Computed values

formula & symmetry & case & theory & result \\
\hline
CoV & Pm-3m, no. 221 & - & DFT (LDA) & ΔEf -0.04 eV atom⁻¹ \\
Zr2Ni2GeSi & P4mm, no. 99 & on the lattice of Nb2Ni2GeSi & r2SCAN-L & near-Fermi-level density of states (DOS, window half-width ≈ 0.2 eV) 0.580 states/eV per atom \\